Simulation summary

M'-gadolinium tantalate, under biaxial strain of +1.5% in the (100) plane by PBEsol → longest distance from O to its first shell of neighbours 1.996 Å, strain normal to the (100) plane -1.113 %
HfWO5 (Pm, no. 6) by r2SCAN → longest distance from O to its first shell of neighbours 2.112 Å
Pb3ZrTi2O9 (Pmm2) by r2SCAN → longest distance from O to its first shell of neighbours 2.124 Å
MgCd2ZnO4 (Amm2, no. 38) by PBEsol → longest distance from O to its first shell of neighbours 2.193 Å
Na2PtO2 (Immm, no. 71) by PBE → longest distance from O to its first shell of neighbours 2.069 Å
ordered W0.75Mo0.25O3 (Amm2, no. 38), ε_[010] = -1.2%, uniaxial by r2SCAN → longest distance from O to its first shell of neighbours 1.897 Å, mean transverse strain 0.449 %
WNbO4 (Cmmm, no. 65), under biaxial strain of +4.5% in the (001) plane by PBEsol → longest distance from O to its first shell of neighbours 2.131 Å, strain normal to the (001) plane -2.554 %
ordered Hf0.25Ti0.75O2 (C222, no. 21), at a pressure of 8 GPa by PBEsol → longest distance from O to its first shell of neighbours 2.080 Å, change in volume -4.037 %
cotunnite hafnium oxide, at a pressure of 1.5 GPa by PBE → longest distance from O to its first shell of neighbours 2.272 Å, change in volume -0.663 %
MgZn2O3 (Cmc21, no. 36), under biaxial strain of +2% in the (010) plane by PBE → longest distance from O to its first shell of neighbours 2.032 Å, strain normal to the (010) plane -2.015 %
CuMnO2 (P-1, no. 2) by PBEsol → longest distance from O to its first shell of neighbours 1.927 Å
Cu2GaAlO4 (P2/m, no. 10), at a pressure of 7.5 GPa by PBE → longest distance from O to its first shell of neighbours 1.994 Å, change in volume -4.429 %
rhombohedral BiAlO3 (R3c), +1.2% uniaxial strain along [0001] by PBEsol (remark: doubtful) → longest distance from O to its first shell of neighbours 1.981 Å
scandium tantalate (Cmc21, no. 36), at a pressure of 3 GPa by PBEsol → longest distance from O to its first shell of neighbours 2.181 Å, change in volume -2.866 %
TiO2-II (Pbcn), +1% uniaxial strain along [010] by PBEsol → longest distance from O to its first shell of neighbours 2.095 Å, mean transverse strain -0.306 %
MgZn5O6 (Cm, no. 8), under biaxial strain of -2.25% in the (001) plane by PBE → longest distance from O to its first shell of neighbours 2.006 Å, strain normal to the (001) plane 2.467 %
GeSiN2O (Cc), -3% biaxial strain in the (001) plane by PBE → longest distance from O to its first shell of neighbours 1.768 Å, strain normal to the (001) plane 0.526 %
CdSnSiGeO7 (P1, no. 1), under biaxial strain of +2% in the (001) plane by PBE → longest distance from O to its first shell of neighbours 1.788 Å, strain normal to the (001) plane -2.216 %
SnGeSi6O16 (C2, no. 5), under biaxial strain of -1% in the (010) plane by PBEsol → longest distance from O to its first shell of neighbours 1.768 Å, strain normal to the (010) plane 0.137 %
β-lithium gallate, ε_[010] = -1%, uniaxial by PBEsol → longest distance from O to its first shell of neighbours 1.980 Å, mean transverse strain 0.291 %
alpha-mercurous molybdate, ε_[001] = +2.4%, uniaxial by r²SCAN+rVV10 → longest distance from O to its first shell of neighbours 1.904 Å, mean transverse strain -0.868 %
orthorhombic tridymite (silica) (C2221, no. 20), under biaxial strain of +1% in the (001) plane by PBE → longest distance from O to its first shell of neighbours 1.637 Å, strain normal to the (001) plane -0.110 %
SnSi2O6 (C2, no. 5), under biaxial strain of +1.5% in the (001) plane by PBEsol → longest distance from O to its first shell of neighbours 1.647 Å, strain normal to the (001) plane -0.595 %
MgSn2O5 (Cmcm, no. 63), ε_[010] = -1%, uniaxial by PBEsol → longest distance from O to its first shell of neighbours 2.242 Å, mean transverse strain 0.291 %